{"compound": "MoAlO2", "space_group": "R-3m, No. 166", "method": "optB88-vdW", "density of states within about 0.2 eV of the Fermi level [states/eV per atom]": 0.269, "mean Fermi velocity [10⁵ m/s]": 6.433}
{"compound": "Ni2CuGa", "space_group": "P4/mmm", "system": "on the lattice of Ni2CuSn", "method": "LDA", "remark": "doubtful", "mean Fermi velocity [10⁵ m/s]": 3.190}
{"compound": "KRb2Ag3O6", "space_group": "C2/m, No. 12", "method": "r²SCAN", "remark": "doubtful", "hole mass (harmonic mean over directions) [m_e]": 1.683}
{"compound": "cobalt phosphoselenide (CoPSe)", "space_group": "P213, No. 198", "system": "keeping the CoPS lattice", "method": "r²SCAN", "bulk modulus [GPa]": 226}
{"compound": "AgCuCl6", "space_group": "R-3", "system": "at 3 GPa", "method": "GFN1-xTB (tight binding)", "volume [Å³ per atom]": 20.3}
{"compound": "Ba2CaF6", "space_group": "I4/mmm, No. 139", "method": "HSE06", "volume [Å³ per atom]": 17.3}
{"compound": "Ca3GeO5", "space_group": "P-43m", "system": "-1% biaxial strain in the (001) plane", "method": "HSEsol", "calculated smallest direct gap [eV]": 4.050}
{"compound": "CuInBr4", "space_group": "I-4", "method": "AM05", "formation energy [eV per atom]": -0.72}
{"compound": "AuBGeS4", "space_group": "I-4, No. 82", "system": "keeping the AgBGeS4 lattice", "method": "PBEsol", "elastic constant C13 [GPa]": 55.06, "elastic constant C33 [GPa]": 83.21, "elastic constant C44 [GPa]": 17.25, "Poisson's ratio (Hill average)": 0.354, "longitudinal speed of sound in a polycrystal [km/s]": 4.140, "transverse speed of sound in a polycrystal [km/s]": 1.970}
{"compound": "Nb7Sn", "space_group": "I4/mmm, No. 139", "method": "r²SCAN", "lowest optical phonon at the zone centre (negative if imaginary) [cm⁻¹]": 83.78}
{"compound": "ordered LuTa0.5Nb0.5N2O", "space_group": "Pm, No. 6", "method": "HLE16", "remark": "doubtful", "hole mass (harmonic mean over directions) [m_e]": 1.580}
{"compound": "hexagonal tungsten carbide", "system": "-2.4% strain applied along the [1-100] axis", "method": "HSE06", "calculated band gap [eV]": 0.00, "expt.": "unstrained WC (P-6m2): band gap 0 eV (a metal, no gap)"}